DFT results

According to r2SCAN meta-GGA, an N vacancy with added H near the interface of SiO2 on GaN(1-100) (0.5 Å into the GaN from interface 1) (remark: one site in one model; includes a wider rearrangement of the stack; its depth differs with its charge; not checked against measurements) has a binding energy (positive if bound) relative to interstitial H 5.7 Å into the GaN (Fermi level at mid-gap of GaN) of 1.53 eV.